Computed values

We ran r2SCAN+rVV10 on ZrCl4 adsorbed on diamond(111), with one H on each top C atom (coverage 1.14 per nm², intact) and found that its d_min(Zr_ads···H_surf), nonbonded is 3.44 angstrom and its largest adsorption-induced change in Zr-Cl bond length is 0.003 angstrom.